First-principles data

Pd2S3 (space group Pmmn, no. 59), neutral Pd-site vacancy by r²SCAN+rVV10 -> total magnetic moment change ΔM upon vacancy formation 0.00 Bohr magnetons
chalcopyrite MgGeAs2, neutral Mg-site vacancy by r²SCAN (remark: unsure) -> total magnetic moment change ΔM upon vacancy formation 0.00 Bohr magnetons
RbAlW2O8 (space group P-3m1, no. 164), neutral Al-site vacancy by r²SCAN+U -> total magnetic moment change ΔM upon vacancy formation 1 Bohr magnetons
L12 Pt3Cu (space group Pm-3m, no. 221), neutral Pt-site vacancy by r²SCAN+rVV10 -> total magnetic moment change ΔM upon vacancy formation 0.00 Bohr magnetons
Cd4GeSe6 (space group Cc), neutral Se vacancy by r²SCAN+rVV10 -> total magnetic moment change ΔM upon vacancy formation 0.00 Bohr magnetons
BaAuGa (space group P6_3/mmc, no. 194), neutral Ga-site vacancy by r²SCAN -> total magnetic moment change ΔM upon vacancy formation 0.58 Bohr magnetons
Ag2IrO4 (space group C2/m), neutral O vacancy by r²SCAN -> total magnetic moment change ΔM upon vacancy formation 1.99 Bohr magnetons
La4AuCl3 (space group I4/mmm, no. 139), neutral Cl-site vacancy by r²SCAN+rVV10 -> total magnetic moment change ΔM upon vacancy formation 0.00 Bohr magnetons
AgIn2AsS2 (space group I-4m2, no. 119), neutral S-site vacancy by r²SCAN -> total magnetic moment change ΔM upon vacancy formation 0.00 Bohr magnetons
K2PdSe2 (space group Immm, no. 71), neutral Se-site vacancy by r²SCAN -> total magnetic moment change ΔM upon vacancy formation 0.00 Bohr magnetons
Sr4Ir6O19 (space group I23), neutral Sr vacancy by r²SCAN -> total magnetic moment change ΔM upon vacancy formation 0.74 Bohr magnetons
ZnSnSb2 (space group I-42d, no. 122), neutral Zn-site vacancy by r²SCAN -> total magnetic moment change ΔM upon vacancy formation 0.00 Bohr magnetons